First-principles data

Calculations on BrLa₅Pb₃ (space group P6₃/mcm) with DFT (PBE) yield a net magnetic moment of 0.17 μB per atom.